With r²SCAN, we obtain for CaAuZnAl₂ in #107 an unscreened Drude plasma energy of 6.35 eV, a minimum Drude plasma frequency over polarization directions of 6.13 eV, an energy of the lowest plasmon mode of 12.72 eV, a Q_LSP (−ε′/ε″) at 633 nm of 0.32, a solar absorptance αs (opaque) of 33 % and a visible light transmittance of a 10 nm film of 26 %.

With r²SCAN, we obtain for Ta2V4W5 in P-1 an unscreened Drude plasma energy of 5.47 eV, a minimum Drude plasma frequency over polarization directions of 5.20 eV, an energy of the lowest plasmon mode of 23.83 eV, a Q_LSP (−ε′/ε″) at 633 nm of 0.03, a solar absorptance αs (opaque) of 36 % and a visible light transmittance of a 10 nm film of 19 %.

Calculations on TaRuIrPt in Pmmm with r²SCAN yield an unscreened Drude plasma energy of 5.34 eV, a minimum Drude plasma frequency over polarization directions of 4.83 eV, an energy of the lowest plasmon mode of 14.21 eV, a solar absorptance αs (opaque) of 41 %, a visible light transmittance of a 10 nm film of 9 % and a width of the hyperbolic region of 0.00 eV.

Calculations on Ti₅AlSb₂ in #140 with r²SCAN yield an unscreened Drude plasma energy of 2.44 eV, a minimum Drude plasma frequency over polarization directions of 1.78 eV, an energy of the lowest plasmon mode of 18.36 eV, a solar absorptance αs (opaque) of 47 %, a visible light transmittance of a 10 nm film of 32 % and a width of the hyperbolic region of 0.00 eV.

With r²SCAN, we obtain for BaSrLa2Ir in P4/mmm an unscreened Drude plasma energy of 2.50 eV, a minimum Drude plasma frequency over polarization directions of 2.29 eV, an energy of the lowest plasmon mode of 9.74 eV, a Q_LSP (−ε′/ε″) at 633 nm of 0.07, a solar absorptance αs (opaque) of 46 % and a visible light transmittance of a 10 nm film of 30 %.

With r²SCAN, we obtain for ScCo₄Ge₆ in #121 an unscreened Drude plasma energy of 2.80 eV, a minimum Drude plasma frequency over polarization directions of 2.03 eV, an energy of the lowest plasmon mode of 18.73 eV, a solar absorptance αs (opaque) of 52 %, a visible light transmittance of a 10 nm film of 19 % and a width of the hyperbolic region of 0.00 eV.

Calculations on Ta₂Ru₃Pd₃ in #47 with r²SCAN yield an unscreened Drude plasma energy of 4.89 eV, a minimum Drude plasma frequency over polarization directions of 3.90 eV, an energy of the lowest plasmon mode of 9.78 eV, a solar absorptance αs (opaque) of 38 %, a visible light transmittance of a 10 nm film of 10 % and a width of the hyperbolic region of 0.00 eV.

With r2SCAN+rVV10, we obtain for Sn₃As in #25 an unscreened Drude plasma energy of 6.29 eV, a minimum Drude plasma frequency over polarization directions of 5.40 eV, an energy of the lowest plasmon mode of 14.69 eV, a Q_LSP (−ε′/ε″) at 633 nm of 0.85, a solar absorptance αs (opaque) of 25 % and a visible light transmittance of a 10 nm film of 14 %.